Formula, Symmetry, measured, Theory, Result
ArSe2, P21, -, r2SCAN+rVV10, density 3.51 g/cm³; energy above competing phases 17 meV/atom; cohesive energy 1.82 eV/atom
MgGe2Se5, I4/mmm, -, r2SCAN+rVV10, density 5.45 g/cm³; energy above competing phases 194 meV/atom; cohesive energy 3.34 eV/atom; states at Fermi level 0.36 per eV per atom
Ta2Zn4N, R-3m, -, r2SCAN, density 10.68 g/cm³; energy above competing phases 173 meV/atom; cohesive energy 4.09 eV/atom; states at Fermi level 0.29 per eV per atom
Ta2NO7, P-1, -, r2SCAN+rVV10, density 6.54 g/cm³; energy above competing phases 65 meV/atom; cohesive energy 6.34 eV/atom
WSnSe5, P1, -, r2SCAN+rVV10, density 6.66 g/cm³; energy above competing phases 28 meV/atom; cohesive energy 4.05 eV/atom; states at Fermi level 0.03 per eV per atom
Lu2MgSe4, Fd-3m, -, r2SCAN, density 6.10 g/cm³; energy above competing phases -9 meV/atom; cohesive energy 4.85 eV/atom
ZrSi2S6, P21/c, -, r2SCAN+D4, density 2.70 g/cm³
ordered Ba0.5Sr0.5Ge2, P-3m1, -, r2SCAN, density 5.37 g/cm³; energy above competing phases 15 meV/atom; cohesive energy 3.81 eV/atom; states at Fermi level 0.09 per eV per atom
Ga2SrBaSe5, C2/c, -, r2SCAN, density 4.79 g/cm³; energy above competing phases 55 meV/atom; cohesive energy 3.93 eV/atom
Au7Fe2Nb, P4/nmm, -, r2SCAN, density 16.04 g/cm³; energy above competing phases 5 meV/atom; cohesive energy 4.02 eV/atom
BaMoS3, P-1, -, r2SCAN, density 4.51 g/cm³; energy above competing phases 83 meV/atom; cohesive energy 4.78 eV/atom; states at Fermi level 0.13 per eV per atom
Ni2CuBiO6, P1, -, r2SCAN+U+rVV10, density 7.71 g/cm³; energy above competing phases 81 meV/atom; states at Fermi level 0.03 per eV per atom
YInW2N6, Pbcn, -, r2SCAN, density 7.36 g/cm³; energy above competing phases 51 meV/atom; cohesive energy 5.84 eV/atom
V3Mn2Mg10O15, Cm, -, r2SCAN+U, density 4.26 g/cm³; energy above competing phases 31 meV/atom
Ir2AgZn6Al, R-3m, -, r2SCAN+rVV10, density 10.91 g/cm³; energy above competing phases 122 meV/atom; cohesive energy 3.45 eV/atom; states at Fermi level 0.26 per eV per atom
CoPd2ZrO6, P1, -, r2SCAN+U, density 6.74 g/cm³; energy above competing phases 53 meV/atom; states at Fermi level 0.13 per eV per atom
Tc3MnO8, C222, -, r2SCAN, density 5.53 g/cm³; energy above competing phases 142 meV/atom; cohesive energy 5.33 eV/atom; states at Fermi level 0.19 per eV per atom
InSb, R-3m, "InSb (F-43m): cohesive energy 523 kJ/mol (298 K, enthalpy of atomization at 25 C); InSb (cubic, F-43m): density 5.78 g/cm³", r2SCAN+rVV10, density 5.62 g/cm³; energy above competing phases 47 meV/atom; cohesive energy 2.88 eV/atom; states at Fermi level 0.08 per eV per atom
NbIn2O5, P2/c, -, r2SCAN, density 6.21 g/cm³; energy above competing phases 76 meV/atom; cohesive energy 5.37 eV/atom
YCoB2O6, R-3, -, r2SCAN+U, density 4.53 g/cm³; energy above competing phases 49 meV/atom
Cu2SiO4, P42/mcm, -, r2SCAN+U, density 4.70 g/cm³; energy above competing phases 101 meV/atom
Al2SiN3, Pnnm, -, r2SCAN, density 3.08 g/cm³; cohesive energy 5.67 eV/atom
SrFeSi, P-6m2, -, r2SCAN, density 4.00 g/cm³; energy above competing phases 224 meV/atom; cohesive energy 3.86 eV/atom
Pd2SnBi2, Cmcm, -, r2SCAN+rVV10, density 10.69 g/cm³; energy above competing phases 69 meV/atom; cohesive energy 3.77 eV/atom; states at Fermi level 0.50 per eV per atom